Calculations on trigonal GaPbIO$_6$ [P312, trigonal] with DFT-PBEsol (remark: without LO-TO splitting) yield an ω$_{max}$(Γ) of 665 cm^-1.